DFT results

N-for-O substitution with H introduced near the bixbyite In2O3(001)/amorphous Al2O3 heterointerface, in bixbyite In2O3, 2.5 Å from interface 1 by HSE06 (remark: one site in one model; a metastable level; the passivant doesn't stay bonded at the defect; this method missed its lab check) → EV-referenced ε(+4/+3) of bixbyite In2O3 1.34 eV, EV-referenced ε(+3/+2) of bixbyite In2O3 1.54 eV